When trigonal KTaTeO₆ [P-31c] is calculated with r2SCAN, the valence-band hole effective mass within the ab plane is 6.5 m_e and the c-axis hole effective mass is 18 m_e.

We ran r²SCAN+rVV10 on monoclinic AgCdInS₃ [Cm] and found that its hole effective mass along the b axis is 0.32 m_e, its c-axis hole effective mass is 1.9 m_e and its hole effective mass along a* is 36 m_e.

When monoclinic KMn(HCO₂)₃ [C2/c] is calculated with r²SCAN+U, the hole eff. mass (4° from c) is 12 m_e and the hole effective mass along the b axis is 50 m_e.

When tetragonal CuAsO₄ [I-4] is calculated with r2SCAN, the valence-band hole effective mass within the ab plane is 2.4 m_e and the c-axis hole effective mass is 5.3 m_e.

We ran r2SCAN on orthorhombic SrLa₂O₄ [Pnma] and found that its hole effective mass along the b axis is 3.4 m_e, its hole effective mass along [100] is 4.8 m_e and its c-axis hole effective mass is 32 m_e.

When trigonal W(PO₄)₂ [P-3m1] is calculated with r²SCAN+rVV10, the valence-band hole effective mass within the ab plane is 12 m_e and the c-axis hole effective mass is 9.7 m_e.

When monoclinic BaGeMoO₅ [C2/c] is calculated with r²SCAN+U, the c-axis hole effective mass is 0.19 m_e.

We ran r2SCAN on tetragonal CaAlGeF [P4/nmm] and found that its valence-band hole effective mass within the ab plane is 0.22 m_e.

We ran r²SCAN+rVV10 on rhombohedral Hg₂GeS [R3m] and found that its valence-band hole effective mass within the ab plane is 0.38 m_e and its c-axis hole effective mass is 0.53 m_e.

When monoclinic ordered Sr₀.₅Ca₀.₅At₂ [P2/m] is calculated with r²SCAN+rVV10, the hole effective mass along [100] is 0.36 m_e, the c-axis hole effective mass is 1.5 m_e and the hole effective mass along the b axis is 1.5 m_e.

We ran r2SCAN on monoclinic Y₂MnO₂Se₂ [C2/m] and found that its c-axis hole effective mass is 0.96 m_e, its hole effective mass along the b axis is 1.2 m_e and its hole effective mass along a* is 9.9 m_e.

When monoclinic ordered Hg₀.₅Cd₀.₅CO₃ [C2/c] is calculated with r2SCAN, the hole effective mass along a* is 1.9 m_e, the hole effective mass along the b axis is 2.6 m_e and the c-axis hole effective mass is 9.4 m_e.

We ran r2SCAN on orthorhombic SrLa₄Al₄TiO₁₅ [Pmma] and found that its hole effective mass along [100] is 1.5 m_e, its hole effective mass along the b axis is 3.2 m_e and its c-axis hole effective mass is 4.2 m_e.

When C13H12ClNO3S [P-1] is calculated with r²SCAN+rVV10, the effective hole mass along a direction 10° from the a axis is 4.8 m_e and the effective mass of holes at 13° to the ac-plane normal is 13 m_e.

When Rb2MnS2 [Ibam] is calculated with r²SCAN+rVV10, the c-axis hole effective mass is 3.3 m_e, the hole effective mass along the b axis is 16 m_e and the hole effective mass along [100] is 24 m_e.

When orthorhombic KNa₅Se₃ [Cmcm] is calculated with r²SCAN+rVV10, the hole effective mass along [100] is 1.7 m_e, the hole effective mass along the b axis is 3.1 m_e and the c-axis hole effective mass is 3.6 m_e.